BaSrAu4Ag2Zn4 [C2/m] (at 3 GPa) was studied in PET-OMAD-S (machine-learned potential) (remark: without LO-TO splitting), where its ω<sub>max</sub>(Γ) equals 200 1/cm.
CaPt3P [P4mm] was studied in OFR2, where its N(E) within ~0.2 eV of E<sub>F</sub> equals 0.477 states/eV per atom.
TiSn [No. 194] was studied in AM05, where its E<sub>form</sub> equals -0.11 eV atom⁻¹.
Within mBEEF, Mn2RuC6As6 [P-31m] (remark: doubtful: it includes the strain energy of another functional's geometry) is found to have an E<sub>form</sub> of 1.16 eV atom⁻¹.
Within DFT-r2SCAN, Ba<sub>4</sub>O<sub>3</sub> [No. 215] is found to have a hole effective mass m<sub>h</sub>* harmonically averaged over directions of 0.497 m_e.
double perovskite Ba2CdWO6 [Fm-3m] was studied in DFT-r2SCAN, where its mean atomic volume equals 14.6 A^3/atom.
Sc<sub>4</sub>AgAl<sub>3</sub> [No. 139] was studied in r²SCAN-L, where its E<sub>form</sub> equals -0.41 eV atom⁻¹.
Within RPA@r²SCAN, Ti<sub>2</sub>RuRh [No. 225] is found to have an E<sub>form</sub> of -0.73 eV atom⁻¹.
Na<sub>2</sub>CuSiS<sub>2</sub>Se<sub>2</sub> [No. 42] was studied in DFT-r2SCAN, where its mean atomic volume equals 23.6 A^3/atom.
Cl<sub>3</sub>F [No. 36] was studied in rVV10, where its mean atomic volume equals 23.3 A^3/atom.
Within DFT-r2SCAN, TiPdTe4 [P-3m1] (remark: doubtful: the average over energy may be far from the value at the Fermi level itself, and can even change the other way) is found to have a N(E) within ~0.2 eV of E<sub>F</sub> of 0.490 states/eV per atom.
CaGeF<sub>6</sub> [No. 225] (external pressure of 4 GPa) was studied in DFT-r2SCAN (remark: without LO-TO splitting), where its ω<sub>max</sub>(Γ) equals 715 1/cm.
Within r²SCAN+D3(BJ), Ni2CuAgC8N8 [Amm2] (remark: doubtful) is found to have a CBM effective mass of 1.70 m_e.
Within PET-OMAD-S (machine-learned potential), Au<sub>7</sub>Zn [No. 225] (remark: without LO-TO splitting) is found to have an ω<sub>max</sub>(Γ) of 160 1/cm.
Within DFT-PBEsol, CZTSe [No. 31] is found to have a maximum zone-centre phonon frequency ω<sub>max</sub> of the modelled cell of 227.9 1/cm.
ScGaAl2N4 [Cmmm] (+2.4% uniaxial strain along [100]) was studied in DFT-r2SCAN, where its E<sub>strain</sub> equals 6.262 meV atom⁻¹ and its stress along the uniaxial loading direction (positive for tension) equals 8.816 GPa.
Al<sub>3</sub>BP<sub>3</sub>Sb [No. 25] was studied in DFT-r2SCAN, where its N(E) within ~0.4 eV of E<sub>F</sub> equals 0.064 states/eV per atom.
Within DFT-PBEsol, BaLa2ZrO6 [R3] is found to have an elastic stiffness constant C<sub>13</sub> of 67.13 GPa, an elastic stiffness constant C<sub>33</sub> of 108.3 GPa, an elastic stiffness constant C<sub>44</sub> of 34.45 GPa, a Hill-averaged Poisson ratio of 0.339, an isotropic aggregate V<sub>P</sub> of 5.090 km/s and a speed of sound (shear waves, polycrystal) of 2.511 km/s.
Cs<sub>2</sub>FBr [No. 166] was studied in GW (G0W0 from r²SCAN), where its calculated E<sub>gap</sub> equals 7.14 eV.
Within HSE12s, PtNi<sub>3</sub> [No. 166] (remark: doubtful: the cell isn't fully relaxed) is found to have a mean atomic volume of 13.5 A^3/atom.
Nb<sub>5</sub>Zn [No. 189] was studied in DFT-PBEsol (remark: without LO-TO splitting), where its ω<sub>max</sub>(Γ) equals 232 1/cm.
ZrGa<sub>2</sub> [No. 191] (strained +1.5% in shear between [0001] and [11-20]) was studied in SOGGA, where its N(E) within ~0.2 eV of E<sub>F</sub> equals 0.187 states/eV per atom, its E<sub>strain</sub> equals 1.130 meV atom⁻¹ and its stress in shear equals 1.411 GPa.
Within HSE06+BSE, strontium hexafluoroplumbate [No. 166] (lattice parameters set to SrGeF<sub>6</sub> values) is found to have an electron–hole binding energy of the lowest direct excitonic state of 1.481 eV and an index of refraction at 589 nm (excitons included) of 1.724.
BaSrAuSb [F-43m] was studied in DFT (LDA), where its E<sub>form</sub> equals -0.93 eV atom⁻¹.